Simulation summary

formula & space group & system & theory & electron affinity [eV] \\
\hline
Be1 S4 Zn3 (100) & I-42m, No. 121 & 13.1 Å film & LDA & 5.31 \\
CaPb2O2Cl2 & - & neutral O vacancy in a sheet, 35-atom cell & LDA & 3.73 \\
Al1 P1 S1 Zn1 (11-20) & R3m, No. 160 & 5.7 Å film & r2SCAN & 4.36 \\
Sn2S3Te & C2/m & sheet, 1 layer & rVV10 & 5.58 \\
Ge2 In1 K1 O6 (001) & C2/c, No. 15 & 10.9 Å film & r2SCAN+D3(BJ)-ATM & 4.17 \\
Ba1 O6 V2 (010) & P21/c, No. 14 & 5.3 Å film & HSE06 & 3.23 \\
Hf1 S2 Se2 Ti1 & Pm, No. 6 & two-dimensional crystal, 3 layers & rMS-RPBEl & 5.37 \\
C1 Si6 Sn3 (010) & Imm2, No. 44 & 3.9 Å film & r2SCAN & 4.73 \\
Sr3AsSb & Pmmn & (100) surface, 7.1 Å film & r2SCAN & 3.45 \\
Au1 Ba2 N1 (11-20) & R3m, No. 160 & 4.0 Å film & r2SCAN+D4 & 1.48 \\
Sb2 Se1 Te2 & P21/m, No. 11 & two-dimensional crystal, 2 layers & HSE12s & 4.40 \\
Al1 As5 B2 Ga2 (11-20) & R3m, No. 160 & 3.7 Å film & r2SCAN & 3.91 \\
MgLuAlO4 & R3m & (11-20) surface, 5.0 Å film & BEEF-vdW & 2.64 \\
In2 N4 Sc1 Y1 (110) & P4mm, No. 99 & 7.0 Å film & HSE06 & 2.70 \\
Ga2 In3 P3 Sb2 (010) & Cm, No. 8 & 6.3 Å film & HSE06 & 4.46 \\
Fr2 Rb1 Sb1 (0001) & P63/mmc, No. 194 & 18.0 Å film & HSE06 & 1.61 \\